{"formula": "amorphous 3:2:1 indium-gallium-zinc oxide", "case": "In atom (bonded to 6 O; 3.88 Å from the defect) at an O vacancy with one H 2.3 Å away (charge -1; as H on metal; the missing O was bonded to 2 In and 2 Ga; the metals nearest to the vacant site are In at 1.8 Å, Ga at 2.2 Å, In at 2.4 Å, Ga at 2.4 Å and In at 2.8 Å)", "xc": "HSE06 on r2SCAN geometries", "remark": "such values missed their lab check, which had only other elements; a learned potential made the glass; metals trap two of the electrons, and in HSE06 such forms are almost never as stable as charge +1", "QCC C_Q for In-115 [MHz]": 262}
{"formula": "AlN", "sg": "P63mc", "case": "interstitial O at the perfect basal screw dislocation, Burgers vector 1/3⟨11-20⟩, line along ⟨11-20⟩, core structure: shuffle set, in the middle of a six-membered ring, one defect per 12.4 Å of line", "xc": "dielectric-dependent r2SCAN hybrid on r2SCAN geometries", "remark": "the same calculation in r2SCAN missed its lab check in Si; the core shifts or is rebuilt, so it depends on the defects' spacing", "Eb to the dislocation (q = 0, Eb > 0 attractive) [eV]": 4.13}
{"formula": "amorphous In-Ga oxide (In:Ga = 2:1)", "case": "In atom (bonded to 6 O; 3.46 Å from the defect) at interstitial H (charge +1; as a hydroxyl; nearest metals Ga at 2.6 Å, In at 2.7 Å, In at 2.8 Å, In at 2.8 Å and Ga at 3.1 Å)", "xc": "r²SCAN", "remark": "not checked against measurements; a learned potential made the glass; without the cell's charged background, about 0.2 eV higher per unit of positive charge; with the core hole its sign may differ", "initial-state ΔBE(In 1s) vs. the In mean in the defect-free film [eV]": 0.11, "initial-state In 1s core-level binding energy shift relative to the same atom in the defect-free structure [eV]": 0.07}
{"formula": "clean (010) surface of β-Ga₂O₃", "case": "surface O atom (bonded to 2 Ga, and to Ga of the adsorbate; 0.4 Å above the adsorbate-free surface's top heavy atom) beside reacted GaEt3 (split into C4H10Ga (on O) and C2H5 (on Ga)), coverage = 0.73/nm2", "xc": "HSE06 ΔSCF on r2SCAN+rVV10 geometries", "remark": "its lab check passed, but had no case like this; the surface is metastable, as it has a lower form; other products may be lower", "EB(O 1s) (adsorbate-free surface E_vac = 0, calibrated to one experimental line) [eV]": 537.18, "EB(O 1s) − EB(substrate O 1s) [eV]": 0.89}